Simulation summary

NbCr (Pm-3m) / r²SCAN / net magnetization: 0.38 Bohr magnetons per atom